First-principles data

a-InGaZnO (In:Ga:Zn = 2:1:2), O atom (neighbours Zn at 1.94 Å (which has 4 O), Ga at 1.96 Å (5 O), Zn at 2.03 Å (6 O), Zn at 2.07 Å (5 O)), defect-free, quenched sample 3 by r²SCAN ΔSCF (remark: not checked against measurements; a learned potential made the glass) → O 1s core-level shift (CLS) from the mean O binding energy in the pristine film -0.17 eV
amorphous ternary oxide containing indium and zinc in a mole ratio of 1 to 3, O atom (bonded to 1 In and 3 Zn; 2.66 Å from the defect) at an O vacancy holding two H (charge 0; as two H on metals; the missing O was bonded to 3 In and 1 Zn; nearest metals In at 2.1 Å, Zn at 2.1 Å, In at 2.2 Å, In at 2.6 Å and Zn at 2.9 Å) by LAK on r²SCAN geometries (remark: such values missed their lab check; a learned potential made the glass) → oxygen-17 quadrupolar coupling C_Q 3.39 MHz
an isolated pair of neutral Pd and La atoms, lowest electronic state found, spin-unrestricted by scalar-relativistic r²SCAN → ⟨S**2⟩ at r = 1.4 Å 0.77, ⟨S**2⟩ at r = 1.5 Å 0.77, ⟨S**2⟩ at r = 1.6 Å 0.77, ⟨S**2⟩ at r = 1.8 Å 0.76, ⟨S**2⟩ at r = 2 Å 0.76, ⟨S**2⟩ at r = 2.2 Å 0.76
gas-phase reaction GeMe3Cl → GeMe3 + Cl by a collision-limit estimate on CCSD(T)//PBE0-D3(BJ) (remark: not checked against measurements) → log10 k∞ (s⁻¹), upper bound, 200 °C -30.8, log10 k∞ (s⁻¹), upper bound, 300 °C -22.5, log10 k∞ (s⁻¹), upper bound, 400 °C -16.6
Ni(111) slab, initially bare, with H surface coverage of 4.8 atoms per square nanometre, reaction H(g) → H(surface), 0.62 nm² cell by r²SCAN+rVV10 (remark: this method missed its lab check) → cumulative average reaction energy up to this coverage, starting from zero -2.88 eV
bare Ru(0001), reaction HfCp(NMe2)3 → C11H22HfN3* + H* (by C-H scission; HfCp(NMe2)3 = (cyclopentadienyl)tris(dimethylamido)hafnium) at a full inhibitor layer of butanal (bound by butanal → C4H7O* + ½ H2; 3.8 per nm²), 1.57 nm² cell, gas at 10 Pa by transition-state theory on rev-vdW-DF2//r²SCAN+rVV10 (remark: not checked against measurements; an unconfirmed saddle; with estimated vibrations) → Arrhenius activation energy of the surface reaction starting from the adsorbed state at 250 °C 0.95 eV, log k (base 10, k in s⁻¹) for the surface reaction from the adsorbed state at 250 °C -0.8, log10 of the reaction probability per surface collision at 250 °C -15.3
TiN(111), with a full layer of O in the places of the next N, and H on one O in three, reaction O-H* + Ru(EtCp)2 → O-Ru(EtCp)* + EtCpH (Ru(EtCp)2 = bis(ethylcyclopentadienyl)ruthenium), 0.93 nm² cell, gas at 10 Pa by transition-state theory on rev-vdW-DF2//r²SCAN+rVV10 (remark: this method missed its lab check on sticking probabilities; a higher saddle may lie on the way; crowded by its periodic images; the path was followed in a higher electronic state; the saddle covers only part of the step) → Arrhenius activation energy of the surface reaction starting from the adsorbed state at 250 °C 2.14 eV, log k (base 10, k in s⁻¹) for the surface reaction from the adsorbed state at 250 °C -7.6, log10 of the rate constant of the reverse reaction in s⁻¹ at 250 °C 9.9, log10 of the reaction probability per surface collision at 250 °C -15.5
clean a-HfO₂, reaction Hf(CH3COO)* + CH3COOH(g) → Hf(CH3COO)2* + H* (on O) at a top Hf atom (originally bonded to 5 O), 1.19 nm² cell by HSE06-D3(BJ)//r²SCAN+rVV10 (remark: not checked against measurements; a state may be metastable; one patch of a glass that a learned potential made) → reaction energy ΔE for taking up the ligand -1.87 eV